Computed values

O dangling bond (backed by one Si) with added H near the interface of amorphous SiO2 on monolayer MoS2, 3.4 Å into the amorphous SiO2 from interface 2 by HSE06+D3(BJ) (remark: one site in one model) => net spin moment (charge state 0) 0.00 μB
substitutionally Mo-doped Σ5 (310)[001] symmetric tilt GB in fcc Cu, one Mo atom per 0.20 nm² of boundary, pulled along its normal at 0 K with the lateral lattice held, 40-site bicrystal 3.6 Å across at its narrowest with boundaries 12 Å apart, strain counted from the clean bicrystal's length, tension positive by DFT-PBEsol (remark: not fully relaxed) => normal stress (at 23.25% strain) 15.2 GPa, normal stress (at 24% strain) 14.9 GPa
reaction SiCl2F2* → SiCl2F* + F* on Si-terminated ZrSi2(021) (axes c < a < b) by rev-vdW-DF2 (remark: DFT didn't follow the whole path) => F-Si distance in the transition state (breaking bond) 1.73 Å, magnitude of the transition state's imaginary frequency (rigid slab) 36 cm-1, net Bader charge on the adsorbate in the transition state -0.53 e, zero-point correction to the forward barrier -0.03 eV
substrate-free film of 6 cation layers cut parallel to (001) from crystalline TiO2 of the α-PbO2 structure type (Pbcn), indexed on a 4.5 × 5.5 × 4.9 Å cell, 2×1 cell, with 2 HF taken up on each face per 50 Å² cell by r²SCAN+rVV10 (remark: not checked against measurements; sensitive to the arrangement of H; the k-mesh can miss a band edge) => electron affinity (from the bulk band edge, mean of both faces) 4.97 eV
alpha-Al2O3, Ta_Al, charge 0, spin 1, about C3 symmetry, nucleus: O with 3 Al at 1.84 to 2.01 Å and 1 Ta at 2.11 Å, 2.11 Å from the atom with the most spin, mean of 3 alike by DD-PBE0 on HSE06 geometries => isotropic ¹⁷O hyperfine coupling a -0.76 MHz, axial ¹⁷O hyperfine coupling b (A∥ = a + 2b) -1.46 MHz, quadrupole coupling eQVzz/h of ¹⁷O 2.63 MHz, net spin on the atom (in its Voronoi cell) 0.053 electrons
encounter complex for gas-phase conversion of TaH3(CH3O)2 and AlH3 into TaH4(CH3O) and AlH2(CH3O) by ligand exchange, singlet by r²SCAN-D4//ωB97X-D3(BJ) (remark: not checked against measurements) => enthalpy at 298 K relative to the separated reactants -172.9 kJ/mol
H substituting for one Ta atom at a depth of 4.2 Å in Si-terminated TaSi2(10-12), H sits at the side of the vacancy, whose formation is included by rev-vdW-DF2 (remark: this method missed its lab check on pure metals) => substitution energy (H taken from gaseous ½ H2, Ta returned to solid Ta) 3.93 eV
aqueous-phase scission of the germanium–oxygen bond in Ge(SiH3)3-OH (a molecular model for SiGe) by the F⁻ ion, 3 further explicit waters, etchant at 1 mol/L, associative path by LC-ωPBE-D3(BJ)/SMD//B3LYP-D4 (remark: this method missed its lab check; rough, as its top isn't a saddle) => Gibbs energy barrier at 25 °C (largest rise from the reactants or any minimum reached first) 88.1 kJ/mol, log10 of the Eyring rate per bond in s⁻¹ (25 °C, 1 mol/L of etchant) -2.6
aminated (001)-oriented monoclinic HfO2 with surface densities of 3.8 nm⁻² for bridging NH2 and 3.8 nm⁻² for bridging OH, Cl atom (bonded to B, and to Hf of the surface; accepting an H bond from N) of intact adsorbed BCl3, coverage 0.95 per nm² by r²SCAN ΔSCF on r²SCAN+rVV10 geometries (remark: not checked against measurements; the surface is metastable, as it has a lower form) => core-level Cl 2p3/2 binding-energy shift (relative to Cl bonded to B in gaseous BCl3) -3.26 eV, initial-state part of the Cl 2p3/2 shift (relative to Cl bonded to B in gaseous BCl3) -1.61 eV, final-state (screening) part of the Cl 2p3/2 shift (relative to Cl bonded to B in gaseous BCl3) -1.65 eV
antiferrodistortive SrTiO3, F_O–Mg_Ti pair, charge 0, spin 1/2, on the O site with 4 Sr and 2 Ti at a mean 2.49 Å, about C1 symmetry, nucleus: F with 1 Mg at 2.02 Å, 1 Ti at 2.13 Å and 2 Sr at 2.63 Å, part of the defect, 2.84 Å from the atom with the most spin by DFT-HSE06 (remark: this charge is never the stable one; some of the distortion may be the host's own; in a test radical the isotropic part was over 25% off the all-electron value) => isotropic ¹⁹F hyperfine coupling a -6.93 MHz, axial ¹⁹F hyperfine coupling b (A∥ = a + 2b) 1.68 MHz
single O vacancy near where noncrystalline Al2O3 meets the (11-20) face of ZnO, 3.9 Å into the ZnO from interface 2, at a site bonded to 4 Zn, Fermi level at the VBM of ZnO, against O2 molecules by HISS (remark: one site in one model; not checked against measurements) => formation energy (charge +2) -0.16 eV, formation energy (charge +1) 2.39 eV, formation energy (charge 0) 4.45 eV
gas-phase ion-pair formation e⁻ + Co(CO)(NO)(NMe3) → Co(CO)(NMe3)⁺ + NO⁻ + e⁻ by r²SCAN-D4//ωB97X-D3(BJ) (remark: not checked against measurements) => thermochemical threshold energy at 0 K 8.00 eV